CaV2O6 (space group C2/m), Ta substituting for Ca, 16.7% Ta | DD-r2SCANH (remark: doubtful) | calculated widest gap near the Fermi level 2.840 eV
vacancy-ordered double perovskite cesium zirconium chloride, neutral Zr vacancy, supercell size: 36 atoms | DFT-PBEsol | net spin moment of the cell 2 μB | largest spin moment on one atom 0.293 μB
C1 Ge2 Si2 (space group Imm2, orthorhombic) | DFT-PBEsol | transverse speed of sound in a polycrystal 3.906 km/s | elastic Debye temperature 503.4 K
Al1 Ba4 (space group I4/m, tetragonal) | DFT (r2SCAN) | volume 52.6 Å³/atom
Pt1 Zn3 (space group Pm-3m, cubic) | DFT (LDA) | density of states within about 0.4 eV of the Fermi level 0.299 states/eV per atom
La1 Pd1 Rh1 Si2 (space group I-4m2, tetragonal), (1 0 0)-oriented surface, 8.3 Å thin film | r2SCAN+SOC (remark: doubtful: it includes the strain energy of another functional's geometry) | surface energy 1.33 J/m2
Mo1 S1 Te3 W1 (space group P3m1, trigonal), P replacing S (next to 3 Mo), 1/6 substitution | r2SCAN+rVV10 | substitution energy 1.42 eV
Cu1 Pd3 Se6 (space group R3, rhombohedral), Cl replacing Se (site 1 of 2), 1/24 substitution | r2SCAN+rVV10 | density of states within about 0.4 eV of the Fermi level 0.436 states/eV per atom
B3 Ru7 (space group P63mc, hexagonal) | r2SCAN+SOC | density of states within about 0.4 eV of the Fermi level 0.819 states/eV per atom
Ag2 Be1 Sn1 Te4 (space group I-42m, tetragonal), (1 0 0)-oriented surface, 9.1 Å thin film | DFT (r2SCAN) | surface energy 0.47 J/m2
Cd5 Se3 Te4 Zn2 (space group P1, triclinic), Li replacing Cd (site 5 of 5), 1/10 substitution | DFT (r2SCAN) | lattice constant a 4.306 Å | lattice constant b 9.940 Å | lattice constant c 10.87 Å | mean distance from the doped site to its 4 nearest neighbours 2.622 Å | change in volume per atom -1.611 %
CrB-type niobium monoboride, S replacing B, 1/14 substitution | r2SCAN+rVV10 | substitution energy 1.88 eV